- MoRhPt (#107), neutral antisite Rh on the Pt sublattice, 27-atom host supercell: r2SCAN average outward displacement of the defect's nearest neighbors -0.014 Å, largest host-atom relaxation distance 0.018 Å
- Ga6Se5S (P3m1), neutral Ga vacancy (site 6 of 6), 36-atom cell: r2SCAN+D3(BJ) average outward displacement of the defect's nearest neighbors -0.605 Å, largest host-atom relaxation distance 1.161 Å
- Sc₂Hf₂N₃ (#2), neutral vacancy on the Hf sublattice, 28-atom host supercell: r2SCAN average outward displacement of the defect's nearest neighbors 0.138 Å, largest host-atom relaxation distance 0.164 Å
- Pt4PdAu (P4/mmm), neutral Au vacancy, 24-atom cell: r2SCAN average outward displacement of the defect's nearest neighbors -0.036 Å, largest host-atom relaxation distance 0.057 Å
- MgLa₃In₁₂ (#123), neutral antisite Mg on the In sublattice (site 2 of 5), 32-atom host supercell: r2SCAN average outward displacement of the defect's nearest neighbors -0.030 Å, largest host-atom relaxation distance 0.115 Å
- Ti3AgAl4 (P2/m), neutral Ti vacancy (next to 8 Al and 4 Ti), 32-atom cell: r2SCAN average outward displacement of the defect's nearest neighbors -0.021 Å, largest host-atom relaxation distance 0.050 Å
- ordered SnS₁.₅Te₀.₅ (#156), neutral vacancy on the S sublattice (site 5 of 6), 48-atom host supercell: r2SCAN+D3(BJ) average outward displacement of the defect's nearest neighbors 0.029 Å, largest host-atom relaxation distance 0.659 Å
- Ni₂HfGe₂ (#129), neutral vacancy on the Ni sublattice (4-fold site), 40-atom host supercell: r2SCAN average outward displacement of the defect's nearest neighbors -0.190 Å, largest host-atom relaxation distance 0.190 Å